First-principles data

We ran rev-vdW-DF2//r2SCAN+rVV10 on the reaction 1/2 Cl2(g) → Cl(surface) on (100) face of cubic TaN carrying 1.3 adsorbed chlorine atoms per nm², with no adsorbates beforehand (0.77 nm² cell) (remark: not checked against measurements; the starting surface has a lower form) and found that its mean reaction energy between zero coverage and this coverage is -2.82 eV.